Calculated properties

formula & symmetry & case & theory & remark & result \\
\hline
Al$_{2}$NP & P$\bar{4}$m2, tetragonal & neutral P$_{\mathrm{i}}$ defect, simulation box of 32 atoms & HISS & doubtful: the average over energy may be far from the value at the Fermi level itself, and can even change the other way & N(E) within ~0.4 eV of E$_{F}$ 0.096 states/eV per atom \\
K2PdS2 & Cmc21 & (010) surface, 11.5 Å film & HISS+SOC & - & valence band maximum below the vacuum level 4.07 eV \\
TaLaBa$_{2}$O$_{6}$ & R$\bar{3}$, rhombohedral & Ce$_{\mathrm{Ba}}$ defect, 12.5% Ce doping & HSE06 & doubtful & cell spin magnetic moment 2 Bohr magnetons \\
BiZnSrH (11$\bar{2}$0) & P3m1, trigonal & 11.2 Å thick & HSE12 & - & valence band maximum below the vacuum level 4.67 eV \\